Computed values

formula & symmetry & system & method & remark & result \\
\hline
GaN (P63mc) with Te on 2.08% of the N sites (9.2×10²⁰ cm⁻³) & - & periodic array of neutral dopants, at the undoped r2SCAN lattice, no spin-orbit coupling & r²SCAN & the same calculation in HSE06 missed its lab check & Burstein–Moss shift of the undoped host at the same electron concentration in the rigid-band approximation 1.330 eV; rigid-band conductivity effective mass of the pure host at the same free-electron density 0.420 mₑ; unscreened intraband plasma energy ħω_p of the dopant-free host with the Fermi level rigidly shifted to the same electron density 1.73 eV \\
gas-phase abstraction Rh(EtCp)(chd) + H → Rh(cyclo[C(CH2CH2)CHCHCHCH])(chd) + H2 & - & chd: 1,3-cyclohexadiene & PBE0-D3(BJ)//ωB97X-D3(BJ) & the same calculation in ωB97M-V missed its lab check on transition metals' reaction enthalpies & ΔH$_{rxn}$ at 298 K -7.8 kJ mol⁻¹ \\
reaction Cu(acac)2* → Cu(CH3C(O)CHC(CH2)O)(acac)* + H* on Al-terminated θ-CuAl2(001) precovered with 3.8 CH3 per nm² & - & 1.83 nm² cell, acac: acetylacetonate & rev-vdW-DF2 & this method missed its lab check on clean surfaces' barriers; the surface itself rearranges; it may split as it lands; the search may have missed a lower arrangement of the layer & activation barrier relative to the adsorbed reactant 0.95 eV \\
α-Si$_3$N$_4$ & P31c, trigonal & boron on the nitrogen site (BN), substitutional site 2a, coordination number 3 with Si ligands, mean bond length at the site 1.73 Å & r²SCAN with HSE06 band edges & - & zero-phonon line for hole capture in charge state -1 3.92 eV; relaxation energy for hole capture in charge state -1 1.15 eV; average vibrational quantum for hole capture by a center of charge -1 67 meV; lower bound on the Huang–Rhys factor S for hole capture in charge state -1 17.3; classical NMP hole-capture barrier (initial charge state -1) 1.67 eV; spectral width of the emission at T = 300 K (h⁺ capture, initial q = -1) 0.70 eV \\
Al(C2H5)(EtCp) adsorbed on Al-terminated RuAl(100) & - & - & RPBE//rev-vdW-DF2 & the same calculation in rev-vdW-DF2 missed its lab check & formation energy (reference species: Al(s), CH$_4$(g), H$_2$(g)) 9.85 eV \\
reaction Ti(N(CH3)2)Cl2* → Ti(N(CH3)2)Cl* + Cl* on Si-terminated C54-TiSi2(111) & - & - & RPBE//rev-vdW-DF2 & this method puts whole depositions too far uphill & reaction energy at infinite separation of the adsorbed species 0.25 eV \\
N$_2$ on Co/Si-terminated CoSi(100) with 15.4 preadsorbed Si atoms per nm² & - & periodic surface cell of 1.17 square nanometres & RPBE//rev-vdW-DF2 & the same calculation in rev-vdW-DF2 missed its lab check on clean surfaces & chemisorption or physisorption energy (negative if bound) 0.07 eV \\
molybdenum thermal ALD on the Mo(111) surface by alternating MoO$_2$Cl$_2$ and NH$_3$ pulses & - & doses: 10 Pa for 2 s then 100 Pa for 10 s, with 5 s purges & a mean-field microkinetic model on RPBE//rev-vdW-DF2 (worse than guessing on published processes) & this model missed its lab check; saturation is unsure, as dense layers rebuild the surface; no growth of Mo; that may be false, as this functional puts deposition too far uphill & net growth per cycle (GPC) of Mo at 100 °C 0.00 atoms/nm²; net growth per cycle (GPC) of Mo at 200 °C 0.00 atoms/nm²; net growth per cycle (GPC) of Mo at 300 °C 0.00 atoms/nm²; net growth per cycle (GPC) of Mo at 400 °C -0.0052 atoms/nm² \\
SiMe3Cl adsorbed on fluorinated monoclinic HfO2(-111), with 18.3 F per nm² & - & molecularly adsorbed at 0.76 per nm² & RPBE-D3//r²SCAN+rVV10 & not checked against measurements; the surface is metastable, as it has a lower form; a bond of the surface opens & E$_{slab}$+ads − E$_{slab}$ − E$_{ads}$,free -0.98 eV \\
the aqueous cleavage of the Si-Si bond of Si(SiH3)(OH)2-SiH3 (a cluster model of silicon) by OH⁻ with N(CH3)4⁺ & - & 3 further explicit waters, etchant at 1 mol/L, its parts already together, associative path & ωB97M-V/C-PCM//B3LYP-D4 & this method missed its lab check; the change with temperature is unreliable & common logarithm of the transition-state theory (TST) rate per bond per second with 1 molar pre-associated etchant at 80 °C 4.8 \\
antipolar orthorhombic (Pbca) ZrO2 & - & clamped to the polar phase's (001) plane at +2% biaxial strain, in its own lowest orientation & GGA-PBEsol & not checked against measurements & relative energy (polar Pca2_1 film = 0) -17.0 meV per formula unit \\
amorphous In-Ga mixed oxide with a molar In-to-Ga ratio of 2:1 & - & O atom (bonded to 3 In and 1 Ga; 2.95 Å from the defect) at an O vacancy (charge +2; the missing O was bonded to 2 In and 1 Ga; nearest metals Ga at 1.8 Å, In at 2.5 Å, In at 2.6 Å, In at 2.9 Å and In at 3.4 Å) & r²SCAN & such values missed their lab check; a learned potential made the glass; includes a lasting rearrangement of the glass & electric quadrupole coupling constant C_Q of the O-17 nucleus 1.96 MHz; EFG asymmetry parameter η 0.59 \\
amorphous 1:3:6 indium-gallium-zinc oxide & - & O atom (neighbours Zn at 1.88 Å (which has 4 O), Zn at 2.00 Å (5 O), Zn at 2.05 Å (4 O), In at 2.16 Å (6 O)), 1 eV broadening applied, energies calibrated with the experimental ZnO peak, for defect-free quenched realization 4 after reorganising to a lower-energy structure & LAK with a full core hole on r²SCAN geometries & such values missed their lab check; a learned potential made the glass & O K-edge absorption onset at a cross section of 0.25 Mb 532.00 eV; normalized first moment of the O K-edge XAS spectrum over 528–548 eV 538.64 eV; energy of the 1st of 4 peaks in the oxygen K-edge X-ray absorption spectrum 534.1 eV; energy of the 2nd of 4 maxima in the oxygen K-edge X-ray absorption spectrum 536.6 eV; energy position of peak 3 of 4 in the O K-edge absorption spectrum 540.9 eV; O K-edge XAS peak position (4th of 4 peaks) 545.5 eV \\
wurtzite CoO(0001) with 5.7 bridging OH per nm² (a model of cobalt's native oxide) & - & reaction O-H* + Ru(tmm)(CO)3 → O-Ru(CO)3(tmm·H)* (Ru(tmm)(CO)3 = tricarbonyl(trimethylenemethane)ruthenium) at a full inhibitor layer of acetic acid (bound by AcOH + OH* → C2H3O2* + H2O; 5.7 per nm²), less one molecule per cell,, 1.40 nm² cell, gas at 10 Pa & transition-state theory on optB88-vdW//r²SCAN+rVV10 & not checked against measurements; a higher saddle may lie on the way; an unconfirmed saddle; other bonds change too; this method nearly closes the oxide's gap; with estimated vibrations & log10(k_−1/s⁻¹) for the reverse step at 250 °C -3.7 \\
gaseous B(SiMe3)Cl2⁺ & - & doublet, cation of: dichloro(trimethylsilyl)borane & ωB97X-D3(BJ) & - & zero-point energy 3.194 eV \\
aqueous cleavage of the B-O bond of B(OH)2-OSi(OH)3 (a cluster model of borosilicate glass) by water (helped by ethylenediamine) & - & 1 M etchant, 3 more waters treated explicitly, associative channel & ωB97M-V/SMD//B3LYP-D4 & this method missed its lab check & G(reactant complex) − G(separated reactants) at 25 °C -0.2 kJ mol⁻¹; ΔG‡(TS1) vs. separated reactants (B–O formation, 25 °C) 34.9 kJ mol⁻¹; ΔG for forming the first intermediate, an adduct, from the separate reactants at 25 °C 32.8 kJ mol⁻¹; ΔG of the second intermediate vs. separated reactants (adduct, 25 °C) -16.3 kJ mol⁻¹; TS3 free energy vs. free reactants (B-O bond rupture, 25 °C) 28.6 kJ mol⁻¹; ΔG of the product complex vs. separated reactants (25 °C) -4.9 kJ mol⁻¹ \\
NH$_2$ adlayer on the Al-terminated Al$_3$Ti(110) surface & - & periodic surface cell of 1.4 square nanometres & rev-vdW-DF2 & - & work function at a coverage of 0.7 per nm² 3.96 eV; mean net charge per adsorbate from Bader analysis, coverage 0.7 per nm² -0.90 e; work function at a coverage of 2.9 per nm² 3.11 eV; mean net charge per adsorbate from Bader analysis, coverage 2.9 per nm² -0.92 e; work function at a coverage of 4.3 per nm² 2.65 eV; mean net charge per adsorbate from Bader analysis, coverage 4.3 per nm² -0.94 e \\
one Rh atom on free-standing graphene with a 21.8° tilt boundary of pentagons and heptagons & - & - & rev-vdW-DF2 on r²SCAN+rVV10 geometries & not checked against measurements & energy barrier for passing through the monolayer from the landing site 5.01 eV \\
intermediate in the gas-phase ligand-exchange reaction TiI4 + Al(CH3)2Cl → TiClI3 + Al(CH3)2I & - & singlet, with both the old and the new bonds & PBE0-D3(BJ)//ωB97X-D3(BJ) & not checked against measurements & relative enthalpy at 298 K (vs. separated reactants) -49.1 kJ mol⁻¹ \\
gas-phase reaction Si(CH3)2(N(CH3)2)2 + Si(OCH3)(OSiH3)3 → Si(CH3)2(N(CH3)2)(OSi(OSiH3)3) + N(CH3)3 & - & second reactant: a molecular model of a methoxy group; surface modeled: silica & PBE0-D3(BJ)//ωB97X-D3(BJ) & not checked against measurements & enthalpy barrier at 298 K with respect to the free reactants on the singlet potential energy surface 264.2 kJ mol⁻¹ \\
amorphous 5:1:3 indium-gallium-zinc oxide & - & In atom (bonded to 5 O at 2.08 to 2.23 Å), quenched, defect-free, sample ID 1 & HSE06 on r²SCAN geometries & such values missed their lab check, which had only other elements; a learned potential made the glass & indium-115 quadrupolar coupling C_Q -166 MHz \\
gaseous Pt(C2H5)(MeCp)(CH3)2 & - & - & ωB97X-D3(BJ) & - & μ$_{tot}$ 1.54 D \\
single Mo impurity atom in fluorosilicate glass (FSG) (SiOF) with 7% F & - & 0 charge state, average over supercells & HSE06 on r²SCAN geometries & not checked against measurements; the glass is a bond-switching model; a saddle is unconfirmed & E$_m$ (10 Å, from lowest-energy site) 2.41 eV \\
otherwise H-passivated Si(001)-(2×1) surface & - & gain peak (mostly the antisymmetric Si-H stretch of SiH3 bonded to Si) in the infrared difference spectrum (after less before, reacting groups only, field normal to the surface, 20 cm-1 line width) of the step Si2H6(g) → Si2H5* + H* (at the two atoms of one dimer (bare Si and bare Si)), slab model with a cell area of 2.4 nm² & r²SCAN+rVV10 & the product may have lower forms & ν̃_harm 2210 cm-1 \\